kappa-Al2O3; HSE06; total magnetic moment per atom 0.0 μB per atom
CsPt2Se3 [R-3m, no. 166]; r2SCAN; total magnetic moment per atom 0.0 μB per atom
Ge2As2Te5 [P-3m1, no. 164]; r2SCAN+D4; total magnetic moment per atom 0.0 μB per atom
VZnAl2 [I4/mmm, no. 139]; r2SCAN; total magnetic moment per atom 0.2 μB per atom
ilmenite-type CaSnO3; rev-vdW-DF2; total magnetic moment per atom 0.0 μB per atom
Nb12O29 [C2/m, no. 12]; r2SCAN (remark: the magnetic order is undecided); total magnetic moment per atom 0.0 μB per atom
Ti2VO4 [Cmmm, no. 65]; r2SCAN+U; total magnetic moment per atom 0.0 μB per atom
CeMg(PO4)2 [I-4m2, no. 119]; r2SCAN+rVV10; total magnetic moment per atom 0.0 μB per atom
Cs6SiS4 [P6_3mc, no. 186]; PBEsol; total magnetic moment per atom 0.0 μB per atom
Sm3CuSi2 [Pnma, no. 62]; r2SCAN (remark: 4f moments left out); total magnetic moment per atom 0.3 μB per atom
MnFe14Al [Cmmm, no. 65]; r2SCAN; total magnetic moment per atom 2.5 μB per atom
HgSbP [C2, no. 5]; r2SCAN+rVV10; total magnetic moment per atom 0.0 μB per atom